Computed values

cubic Cs3CoH6 in Fm-3m, (110)-oriented surface, 6.2 Å thick film by PBEsol => E_vac − E_CBM 1.19 eV
hexagonal Y10In3Te3 in P-62m, Br incorporated on the Te sublattice (Br_Te), sublattice concentration 1/6 by LDA (remark: doubtful: it includes the strain energy of another functional's geometry) => substitution energy E_sub 0.69 eV
SrMg8Zn4 in C2/m, neutral Zn-on-Mg antisite (12-fold site), 26-atom cell by HSE06 (remark: doubtful) => N(E) within ~0.4 eV of EF 0.323 states/eV per atom
hexagonal KZnP in P63/mmc, (11-20)-oriented surface, 10.1 Å thick film by PBEsol => surface energy σ 0.60 J/m²
cubic LaYCu2 in Fm-3m, (110)-oriented surface, 12.4 Å thick film by HSE06 => calculated bandgap energy 0.00 eV
Sr2PtAuAl12 in I4/mmm by LDA => E_f -0.46 eV atom⁻¹
tetragonal AuCuIn4 in P4/mmm, neutral Au vacancy (V_Au), 24-atom host supercell, chemical potentials taken from the elemental phases by PET-OMAD-S (machine-learned potential) => E_f 1.21 eV
tetragonal BaRuP in P4/nmm, (100)-oriented surface, 6.0 Å thick film by r2SCAN+rVV10 (remark: doubtful: it includes the strain energy of another functional's geometry) => surface energy σ 1.17 J/m²